Computed values

Calculations on MoFe$_{2}$B$_{4}$ in Immm with DFT (PBE) yield a DOS within ~0.2 eV of E$_{F}$ of 0.533 states/eV per atom, a spin polarisation near the Fermi level of -63.23 % and a maximum local spin moment of 0.762 μB.

With DFT (LDA), we obtain for V$_{6}$AlSb in Pm-3 a DOS within ~0.2 eV of E$_{F}$ of 1.563 states/eV per atom.

With r²SCAN+rVV10, we obtain for Ga$_{2}$Se$_{2}$Te in R-3m (with the lattice vectors of Sb$_{2}$Se$_{2}$Te) a DOS within ~0.2 eV of E$_{F}$ of 0.411 states/eV per atom.

Calculations on Mg$_{2}$Sn$_{2}$Se$_{3}$Te$_{3}$ in Cm with DFT (PBEsol) yield a DOS within ~0.2 eV of E$_{F}$ of 0.305 states/eV per atom.

Calculations on ZnSnS$_{2}$ in P4mm (at 1 GPa) with SCAN (remark: doubtful) yield a DOS within ~0.2 eV of E$_{F}$ of 0.134 states/eV per atom.

With LAK, we obtain for Au3Ag in Pmmn a DOS within ~0.2 eV of E$_{F}$ of 0.293 states/eV per atom.

With r²SCAN+SOC, we obtain for ZnTiAg$_{2}$ in Fm-3m a DOS within ~0.2 eV of E$_{F}$ of 0.469 states/eV per atom and an average v$_{F}$ of 4.361 10⁵ m/s.

With RPBE, we obtain for Ir$_{2}$PtNiSi$_{4}$ in Pm a DOS within ~0.2 eV of E$_{F}$ of 0.241 states/eV per atom.

Calculations on TiNbO4 in I-4m2 (+3.6% biaxial strain in the (001) plane) with RPBE yield a DOS within ~0.2 eV of E$_{F}$ of 0.543 states/eV per atom, a spin polarisation near the Fermi level of 67.07 % and a maximum local spin moment of 0.451 μB.

With DFT (r2SCAN), we obtain for Li$_{2}$AuSn in F-43m a DOS within ~0.2 eV of E$_{F}$ of 0.245 states/eV per atom and an average v$_{F}$ of 10.85 10⁵ m/s.

Calculations on LaFeTe$_{3}$ in Pm-3m with DFT (PBE) yield a DOS within ~0.2 eV of E$_{F}$ of 1.415 states/eV per atom, a spin polarisation near the Fermi level of -62.16 % and a maximum local spin moment of 2.520 μB.

Calculations on a sheet of Zr2SSe2Te (+1% biaxial strain in its plane) with DFT (LDA) (remark: doubtful) yield a DOS within ~0.2 eV of E$_{F}$ of 0.113 states/eV per atom.

Calculations on HfFeGe in P-62m with SCAN yield a DOS within ~0.2 eV of E$_{F}$ of 0.566 states/eV per atom.

Calculations on LiRhAl$_{2}$ in Fm-3m (+2% equibiaxial strain in (001), other strain components zero) with DFT (PBEsol) yield a DOS within ~0.2 eV of E$_{F}$ of 0.377 states/eV per atom, an average v$_{F}$ of 8.013 10⁵ m/s, a strain energy E$_{s}$ of 8.466 meV/atom and an avg. in-plane stress (+ = tension) of 5.018 GPa.

Calculations on Hf$_{2}$Nb$_{2}$TiC$_{5}$ in I4mm (at 4 GPa) with DFT (PBEsol) yield a DOS within ~0.2 eV of E$_{F}$ of 0.277 states/eV per atom.

With DFT (PBEsol), we obtain for In5Te3S2 in I4/mmm a DOS within ~0.2 eV of E$_{F}$ of 0.398 states/eV per atom.

Calculations on CoFePd$_{3}$Ni$_{3}$ in P-4m2 with DFT (PBEsol) yield a DOS within ~0.2 eV of E$_{F}$ of 1.247 states/eV per atom, a spin polarisation near the Fermi level of -74.37 % and a maximum local spin moment of 2.977 μB.

With DFT (LDA), we obtain for MoReSe$_{4}$ in P-6m2 a DOS within ~0.2 eV of E$_{F}$ of 0.528 states/eV per atom.

Calculations on rock-salt ScN in Fm-3m (-1.2% strain applied along the [110] axis) with WC yield a DOS within ~0.2 eV of E$_{F}$ of 0.029 states/eV per atom.

With DFT (PBE), we obtain for rock-salt SnSb a DOS within ~0.2 eV of E$_{F}$ of 0.475 states/eV per atom, an average v$_{F}$ of 13.04 10⁵ m/s, a Drude plasma energy ħω_p averaged over directions of 8.683 eV and a ρ$_{0λ}$ averaged over transport directions of 9.047 10⁻¹⁶ Ω m².

Calculations on AlTaN$_{2}$O in Fmmm with DFT (LDA) (remark: doubtful) yield a DOS within ~0.2 eV of E$_{F}$ of 0.040 states/eV per atom.

With DFT (PBEsol), we obtain for La$_{2}$MnAlO$_{6}$ in P4/mmm a DOS within ~0.2 eV of E$_{F}$ of 0.224 states/eV per atom and a maximum local spin moment of 2.992 μB.

With DFT (r2SCAN), we obtain for ZrTiVN3 in P3m1 (-3% biaxial strain in the (11-20) plane) a DOS within ~0.2 eV of E$_{F}$ of 0.491 states/eV per atom.

Calculations on PbSiCSn in P3m1 (with the lattice vectors of GeSiCSn) with DFT (PBEsol) yield a DOS within ~0.2 eV of E$_{F}$ of 0.325 states/eV per atom and an average v$_{F}$ of 4.295 10⁵ m/s.